Computed values

PBEsol predicts that hexagonal K₃Sb (#194) has a calculated density of 2.367 g/cm³, a mean NN distance of 3.510 Å, a cell length a of 6.020 Å, a c-axis lattice parameter of 10.69 Å and a ⟨dNN⟩ (Sb site, 11-fold coordination) of 3.727 Å. When it is measured, the density is 2.35 g/cm³ (hexagonal, calculated density) and a = 6.025, c = 10.693 Å (Na3As type).
r2SCAN predicts that orthorhombic Pb₂ZrSnO₆ (#38) has a calculated density of 8.385 g/cm³ and a mean NN distance of 2.105 Å.
r2SCAN gives trigonal HfTa₃Al₂C₂ (#156) a calculated density of 11.25 g/cm³, a mean NN distance of 2.357 Å, a cell length a of 3.112 Å, a c-axis lattice parameter of 14.06 Å and a ⟨dNN⟩ (Ta site, 3-fold coordination) of 2.185 Å.
PBE predicts that hexagonal In₂GaAlSe₆ (#187) has a calculated density of 5.219 g/cm³, a mean NN distance of 2.606 Å, a cell length a of 4.236 Å, a c-axis lattice parameter of 16.39 Å and a mean distance between the Se site and its first-shell neighbors of 2.643 Å.
PBEsol predicts that hexagonal NiMn (#187) (remark: not the ground state; doubtful) has a calculated density of 9.184 g/cm³, a mean NN distance of 2.434 Å, a cell length a of 2.434 Å, a c-axis lattice parameter of 4.004 Å and a ⟨dNN⟩ (Mn site, 12-fold coordination) of 2.440 Å.
PBE gives SrCaZr2O6 (P4/mmm) a calculated density of 4.696 g/cm³, a mean NN distance of 2.250 Å, a cell length a of 5.878 Å, a c-axis lattice parameter of 4.156 Å and a ⟨dNN⟩ (Zr site, 6-fold coordination) of 2.078 Å.
rev-vdW-DF2 gives trigonal Pb₂Si₄C₃Ge₃ (#156) a calculated density of 5.940 g/cm³, a mean NN distance of 2.156 Å, a cell length a of 3.416 Å, a c-axis lattice parameter of 21.60 Å and a mean distance between the Pb site and its first-shell neighbors of 2.221 Å.
rev-vdW-DF2 predicts that ZnPbO2 (P4mm) has a calculated density of 7.724 g/cm³, a mean NN distance of 2.118 Å, a cell length a of 4.009 Å, a c-axis lattice parameter of 4.074 Å and a ⟨dNN⟩ (Zn site, 4-fold coordination) of 2.033 Å.
PBEsol gives cubic CoV₂ (#225) a calculated density of 6.450 g/cm³, a mean NN distance of 2.378 Å, a cell length a of 5.492 Å and a ⟨dNN⟩ (V site, 4-fold coordination) of 2.378 Å.
PBEsol predicts that tetragonal ordered InP₀.₅Sb₀.₅ (#123) has a calculated density of 6.574 g/cm³, a mean NN distance of 2.881 Å, a cell length a of 4.094 Å, a c-axis lattice parameter of 5.762 Å and a ⟨dNN⟩ (P site, 6-fold coordination) of 2.890 Å.
PBE+D3(BJ) predicts that hexagonal AlS (#186) has a calculated density of 2.289 g/cm³, a mean NN distance of 2.310 Å, a cell length a of 3.544 Å, a c-axis lattice parameter of 31.50 Å and a ⟨dNN⟩ (Al site, 4-fold coordination) of 2.377 Å.
PBEsol gives tetragonal ErTaO₄ (#119) a calculated density of 7.891 g/cm³, a mean NN distance of 2.009 Å, a cell length a of 3.987 Å, a c-axis lattice parameter of 10.91 Å and a ⟨dNN⟩ (Ta site, 6-fold coordination) of 1.997 Å.
LDA predicts that orthorhombic Mn₂FePt₃ (#65) has a calculated density of 15.88 g/cm³, a mean NN distance of 2.612 Å, a cell length a of 3.782 Å, a unit cell dimension b of 11.33 Å, a c-axis lattice parameter of 3.663 Å and a ⟨dNN⟩ (Pt site, 12-fold coordination) of 2.646 Å.
PBE predicts that antiperovskite Co₃ZnN (opposite spins on successive (111) layers) has a calculated density of 8.246 g/cm³ and a mean NN distance of 2.014 Å.
rev-vdW-DF2 gives trigonal ZrSn₂S₂Se₄ (#156) a calculated density of 5.281 g/cm³, a mean NN distance of 2.679 Å, a cell length a of 3.773 Å, a c-axis lattice parameter of 18.08 Å and a ⟨dNN⟩ (Zr site, 6-fold coordination) of 2.698 Å.
PBEsol gives orthorhombic Pb₂BiVO₆ (#38) a calculated density of 7.654 g/cm³, a mean NN distance of 1.989 Å, a cell length a of 7.528 Å, a unit cell dimension b of 6.288 Å, a c-axis lattice parameter of 7.061 Å and a ⟨dNN⟩ (Bi site, 6-fold coordination) of 2.378 Å.